Computed values

With B3LYP-D4/C-PCM, we obtain for the TS of H3O⁺-assisted aqueous acid hydrolysis of the Sc–N bond in the Sc(OH)2(H2O)–NHSc(OH)2(H2O) cluster model of ScN (3 further explicit waters, etchant at 1 mol/L, hydrolysis; at this point: Sc-N breaks and 2 H transfers) a Sc–N distance to the leaving group of 2.849 Å and a magnitude of the imaginary frequency ν‡ of 140 cm-1.